Simulation summary

At the r2SCAN+U level, lithium iron indium oxide (Li2FeInO4) (I-4m2) shows a shear modulus of 69 GPa and a Young's modulus of 174 GPa.
At the r2SCAN level, α-NiS (P6_3/mmc) shows a density of 5.35 g/cm³, an energy above competing phases of -28 meV/atom and a cohesive energy of 4.27 eV/atom. Experimentally, it has a density of 5.5 g/cm³ (NiAs type). Experimentally, NiS (millerite, R3m) has a cohesive energy of 4.12 eV per atom.
At the HSE06 level, intermetallic Na2ZnPbSn4 (Cc) shows a calculated least direct gap of 0.60 eV.
According to r2SCAN+rVV10, calcium tin sulfide (CaSn2S4) (Cmmm) has a bulk modulus of 59 GPa.